Within DFT (r2SCAN), LaBS₃ (Pna2₁) is found to have a shear modulus of 24 GPa and a Young's modulus of 63 GPa. CaPd₅ (303̄1) (P6/mmm) was studied in DFT (r2SCAN), where its work function equals 4.29 eV.